First-principles data

Formula  System  Method  Remark  Mean energy of the second-lowest minority-spin Cu d level in the valence band (above the valence band edge) [eV]  Bottom of the second-lowest minority-spin Cu d level in the valence band (above the valence band edge) [eV]  Top of the second-lowest minority-spin Cu d level in the valence band (above the valence band edge) [eV]  Filling of the second-lowest minority-spin Cu d level in the valence band [%]  Share on Cu of the second-lowest minority-spin Cu d level in the valence band [%]
CdTe (F-43m) with Cu on 6.25% of the Cd sites (9.0×10²⁰ cm⁻³)  periodic array of neutral dopants, at the undoped r2SCAN+rVV10 lattice, no spin-orbit coupling  TASK on r2SCAN geometries  not checked against measurements  -0.330  -0.530  -0.040  88  39